DFT results

compound	system	theory	remark	electric quadrupole coupling constant C_Q of the O-17 nucleus [MHz]	asymmetry parameter of the nuclear quadrupole interaction
InGaZnO4 in the amorphous state	O atom (bonded to 2 Ga and 1 Zn; 3.47 Å from the defect) at interstitial H (charge -1; as H on metal; nearest metals Zn at 1.7 Å, Ga at 1.7 Å, Ga at 3.1 Å, In at 3.4 Å and In at 3.4 Å)	DFT (r2SCAN)	such values missed their lab check; a learned potential made the glass; usually not the lowest form at this charge; includes a lasting rearrangement of the glass	4.76	0.59